Calculated properties

* orthorhombic CrRuP (Pnma, orthorhombic), (012) surface plane: r²SCAN surface energy 2.0 J/m2